Calculated properties

When CdHg3S8Zn4 (P3m1) is calculated with Stillinger-Weber (force field), the lowest zone-centre optic mode frequency (negative when imaginary) is 24.00 cm⁻¹.

When Co2HfSc3 (Fmm2) is calculated with HSE06, the lowest zone-centre optic mode frequency (negative when imaginary) is 105.3 cm⁻¹.

When Al2Co4NbTi (Pmm2) is calculated with SevenNet-l3i5 (machine-learned potential), the lowest zone-centre optic mode frequency (negative when imaginary) is 86.06 cm⁻¹.

When Ir2O6Sr (P-31m) (+5.4% shear strain between [11-20] and [1-100]) is calculated with r2SCAN (remark: doubtful), the lowest zone-centre optic mode frequency (negative when imaginary) is -124.5 cm⁻¹.

When full-Heusler Co2ScSn is calculated with PBEsol, the lowest zone-centre optic mode frequency (negative when imaginary) is 186.1 cm⁻¹.

We ran r2SCAN+D3(BJ) on OSe3Sr4 (Pmmm) and found that its lowest zone-centre optic mode frequency (negative when imaginary) is -129.2 cm⁻¹, its average ε∞ is 4.600 and its n∞ (orientational average) is 2.145.

We ran SevenNet-0 (machine-learned potential) on NiRu2Y3 (P4/mmm) and found that its lowest zone-centre optic mode frequency (negative when imaginary) is 56.45 cm⁻¹.

When ClF4NO (I4cm) is calculated with r2SCAN+D3(BJ), the lowest zone-centre optic mode frequency (negative when imaginary) is 60.09 cm⁻¹.

We ran optB88-vdW on rock-salt InN (Fm-3m) (-2.4% biaxial strain in the (110) plane) and found that its lowest zone-centre optic mode frequency (negative when imaginary) is 243.4 cm⁻¹.

When Ir6SiGe (I-42m) is calculated with PBEsol, the lowest zone-centre optic mode frequency (negative when imaginary) is 67.03 cm⁻¹.

When BaHP (R3m) is calculated with PET-MAD-S 1.6 (machine-learned potential), the lowest zone-centre optic mode frequency (negative when imaginary) is 140.2 cm⁻¹.

When Hg4ZnS3Se2 (R3m) is calculated with Stillinger-Weber (force field), the lowest zone-centre optic mode frequency (negative when imaginary) is 30.41 cm⁻¹.

When CdS3TeZn3 (Cm) (+3% uniaxial strain along [100], other dimensions held) is calculated with HSE06, the lowest zone-centre optic mode frequency (negative when imaginary) is 40.58 cm⁻¹.

We ran PBEsol on PbSnS2 (Pmmn) and found that its lowest zone-centre optic mode frequency (negative when imaginary) is -83.45 cm⁻¹.

When Ni2ZnZr (P4/mmm) is calculated with HSE06, the lowest zone-centre optic mode frequency (negative when imaginary) is 119.1 cm⁻¹.

When Co3CuNi2 (P4/mmm) is calculated with MACE-MPA-0 (machine-learned potential), the lowest zone-centre optic mode frequency (negative when imaginary) is 106.8 cm⁻¹.

We ran optPBE-vdW on AgInMg (F-43m) and found that its lowest zone-centre optic mode frequency (negative when imaginary) is 123.0 cm⁻¹.

When Cu2Mg2Y (I4/mmm) (on the lattice of Mg2YPd2) is calculated with HSE06, the lowest zone-centre optic mode frequency (negative when imaginary) is 110.5 cm⁻¹.

When BiBr6CdCs (P312) is calculated with r2SCAN+D3(BJ), the lowest zone-centre optic mode frequency (negative when imaginary) is 21.98 cm⁻¹, the average ε∞ is 3.267, the n∞ (orientational average) is 1.808 and the Δn (ne − no) is -0.181.

When Lu4S4SeTe (C2/m) is calculated with HSE06, the lowest zone-centre optic mode frequency (negative when imaginary) is 17.02 cm⁻¹.

When B19 PtV (+1.6% uniaxial strain along [010], other dimensions held) is calculated with PBEsol, the lowest zone-centre optic mode frequency (negative when imaginary) is 91.81 cm⁻¹.

When O2Sn (C2/m) is calculated with PBEsol, the lowest zone-centre optic mode frequency (negative when imaginary) is 113.7 cm⁻¹.

When Cu2ZnBr4 (P-42m) (at 4.5 GPa) is calculated with AM05, the lowest zone-centre optic mode frequency (negative when imaginary) is 33.80 cm⁻¹.

We ran r2SCAN on CoO6Pt3 (Cmmm) (at 2 GPa) (remark: not the ground state) and found that its lowest zone-centre optic mode frequency (negative when imaginary) is 110.2 cm⁻¹.